NaCl-type holmium polonide by r2SCAN+rVV10 → average net Bader charge per Ho atom 1.48 e, average net Bader charge per Po atom -1.48 e
CaZr4N6 in Cmcm by r2SCAN → average net Bader charge per Ca atom 1.50 e, average net Bader charge per Zr atom 2.31 e, average net Bader charge per N atom -1.79 e